Simulation summary

HSE06 + transition-state theory with r2SCAN prefactors predicts that interstitial H in amorphous InGaZnO4 of low density (4.75 g/cm³) (168-atom sample no. 1) (remark: a learned potential made the glass; the activation energy is too high, to judge by measurements) has an Ea of defect diffusion in charge state +1, 100–400 °C of 1.05 eV and a log10 of the pre-exponential factor of the diffusion coefficient in cm²/s, q = +1, from 100 to 400 °C of -2.0.